[r²SCAN] Σ25 (710)[001] symmetric tilt grain boundary in rock-salt TiN: min. N-N interatomic distance, d_min = 2.84 Å, shortest nitrogen-titanium distance = 1.92 Å, min. Ti-Ti interatomic distance, d_min = 2.80 Å